formula & space group & functional & enthalpy of formation [eV/atom] \\
\hline
La5SbSe4 & I4/mmm & r2SCAN+rVV10 & -2.11 \\